Simulation summary

According to rev-vdW-DF2//r2SCAN+rVV10, the etch reaction LiF(s) + en(g) → LiF(en)(g) (en = ethylenediamine) of LiF (bulk) (space group Fm-3m) (remark: only r2SCAN+rVV10 has a lab check's verdict) has a net reaction energy per atom removed of 1.44 eV.